First-principles data

formula  case  theory  remark  q(E_F = E_VBM), Ge [e]  stable charge state with the Fermi level at the conduction band minimum of Ge [e]
H interstitial near the Ge(001) interface with Al2O3  0.5 Å into the amorphous Al2O3 from interface 2, the lower (001) face of Ge against Al2O3, bonded to 1 O at charge +1, bonded to 1 O at charge -1  HISS  one site in one model; shallow levels aren't counted; the H stays a proton, with its electrons on the stack's own atoms  1  -1
H interstitial near the Ge(111) interface with GeO2  1.2 Å deep in the amorphous GeO2 measured from interface #1, number of O bonds 1 for charge +1 e and 1 for charge -1 e  HISS  one site in one model; shallow levels aren't counted; the H stays a proton, with its electrons on the stack's own atoms  1  -1
complex of one oxygen vacancy and 2 hydrogen atoms near the interface of HfO2 on Ge(001)  0.4 Å into amorphous HfO2 from interface 1, the upper Ge(001) face against HfO2  HSE06  one site in one model; shallow levels aren't counted; the passivant doesn't stay bonded at the defect; includes a wider rearrangement of the stack  2  0.00
N_Ge at a Ge dangling-bond site backed by three Ge atoms near the Ge(001)/SiO2 interface  d_int = 1.0 Å (in Ge, from interface #2)  TASK  one site in one model; shallow levels aren't counted  0.00  -1